compound & method & remark & standard deviation over sites beside voids of the energy as two hydroxyls less that as the whole molecule [eV] \\
\hline
water molecule taken up intact or as two OH groups by an amorphous oxide of indium, gallium and zinc in the atomic ratio 1:1:4 & HSE06 (relaxed in HSE06) & a learned potential made the glass; not checked against measurements, and a related check on crystals missed & 0.62 \\